{"formula": "slab model of the monoclinic ZrO2 (100) surface (P21/c, free-standing, 6 cation layers)", "case": "with 1 adsorbed H2O per face in a 28 Å² surface unit cell", "xc": "r2SCAN+rVV10", "remark": "the same calculation in HSE06 missed its lab check; sensitive to the arrangement of H; the k-mesh can miss a band edge", "ionisation energy (from the bulk band edge, mean of both faces) [eV]": 6.92}
{"formula": "a free-standing (100) film of 6 cation layers cut from monoclinic (P21/c) HfO2", "case": "at -1.5% biaxial strain, bare", "xc": "HSE06 on r2SCAN+rVV10 geometries", "remark": "this method missed its lab check; the k-mesh can miss a band edge", "ionisation energy (from the bulk band edge, mean of both faces) [eV]": 8.63}
{"formula": "freestanding (100)-oriented nonpolar Pbcn Hf0.5Zr0.5O2 thin film with a thickness of 2 cation layers", "case": "hkl relative to a 4.9 Å × 5.7 Å × 5.2 Å cell, alternating Hf and Zr cation planes, unpassivated", "xc": "HSE06 on r2SCAN+rVV10 geometries", "remark": "not checked against measurements; the film left that phase as it relaxed, and what it became depends on the search; the k-mesh can miss a band edge", "ionisation energy (mean of both faces) [eV]": 7.34, "electron affinity (mean of both faces) [eV]": 1.69, "computed band gap (counting any surface states) [eV]": 5.65}